crystal & symmetry & system & functional & result \\
\hline
tetragonal MnNbO$_{4}$ & I4$_{1}$md & - & r2SCAN+rVV10 & volume 11 Å³ per atom \\
cubic SrIrAs & P2$_{1}$3 & - & PBEsol & phonon-limited resistivity at 300 K along the best direction 45.43 μΩ cm; ratio of the highest to the lowest resistivity by direction 1.00; phonon-limited resistivity at 77 K by Ziman's formula 8.60 μΩ cm; rise of the phonon-limited resistivity with temperature at 300 K 0.353 % per K; Drude lifetime of the electrons at 300 K 17.3 fs; plasma energy in PBEsol 2.50 eV \\
ScMgBaF7 & Amm2 & - & r²SCAN & electronic permittivity 2.32; lowest optical vibration at Γ 47 cm⁻¹; highest vibration at Γ, with the longitudinal shift 636 cm⁻¹; mean frequency of the polar vibrations 93 cm⁻¹ \\
cubic CsCd$_{13}$ & Fm$\bar{3}$c & - & r²SCAN & density 7.82 g/cm³; energy above competing phases -27 meV/atom; cohesive energy 1.13 eV/atom; states at Fermi level 0.21 per eV per atom \\
tetragonal ErPt$_{2}$B$_{2}$C & I4/mmm & - & anisotropic Eliashberg theory in PBEsol & superconducting temperature by anisotropic Eliashberg theory 17.0 K \\
Li2WO4-IV & C2/c & temperature: 300 & r²SCAN & lattice thermal conductivity along c at 300 K by the Boltzmann equation in r2SCAN 3.61 W/(m K) \\
rhombohedral Rb$_{3}$Au$_{3}$Sb$_{2}$ & R$\bar{3}$m & - & GW (G₀W₀@r2SCAN) & computed band gap 1.8 eV \\
hexagonal Pd$_{2}$Sb & P6$_{3}$/mmc & - & r²SCAN & volume 17 Å³ per atom \\
tetragonal La$_{6}$InGa & P4/mmm & - & r2SCAN+rVV10 & volume 31 Å³ per atom \\
RbYI3 & P6322 & - & r2SCAN+rVV10 & density 3.90 g/cm³; energy above competing phases 87 meV/atom; cohesive energy 3.40 eV/atom; states at Fermi level 0.35 per eV per atom \\
YbRu2Si2 & I4/mmm & - & r²SCAN & largest atomic moment 0.36 μB; magnetisation 0.00 T; size of the spin polarisation at Fermi level 0.0 %; lead of parallel spins over the best other order -8 meV per magnetic atom \\
Zr2Se3S3 & Pm & - & HSE06+D3 & computed band gap 1.4 eV \\
cotunnite-type PbBr$_{2}$ & - & temperature: 600, bands: hse06, doping: 20 & Boltzmann transport at a constant relaxation time (r2SCAN's bands fitted to HSE06's, with spin-orbit coupling) & Seebeck coefficient with 10²⁰ electrons per cm³ at 600 K from the bands alone -361 μV/K; conductivity mass with 10²⁰ electrons per cm³ at 600 K 3.18 mₑ; complexity factor with 10²⁰ electrons per cm³ at 600 K 1.3; peak power factor with electrons at 600 K for 10 fs 23.8 μW/(cm K²); peak power factor with electrons at 600 K for 10 fs along the best axis 42.4 μW/(cm K²); ratio of the best axis's peak power factor with electrons at 600 K to the worst axis's at that doping 3.4 \\
trigonal CaPbSb$_{2}$I$_{4}$ & P3m1 & - & r2SCAN+rVV10 & hole mass in the heaviest direction 4.37 mₑ; holes' distance to the next band at their edge 0.99 eV; electrons' least distance to the next band, among the states near their edge 0.68 eV; holes' least distance to the next band, among the states near their edge 0.94 eV; mean electron mass within the layers 0.12 mₑ \\
monoclinic Sm$_{2}$SiO$_{4}$Te & P2$_{1}$/c & - & Boltzmann equation in r2SCAN & share of the lattice thermal conductivity that is tunnelling between modes at 300 K by the Boltzmann equation in r2SCAN 13 %; mean lattice thermal conductivity at 300 K by the Boltzmann equation in r2SCAN 1.97 W/(m K); ratio of the lattice thermal conductivity in r2SCAN at 300 K in the best direction to that in the worst 1.6; lattice thermal conductivity in r2SCAN at 300 K in the worst direction 1.48 W/(m K); mean width of the phonons, as a share of their frequency, in r2SCAN at 300 K 2.4 % \\
monoclinic Tl$_{3}$HgF$_{3}$ & Cm & - & optB86b-vdW & density 9.17 g/cm³ \\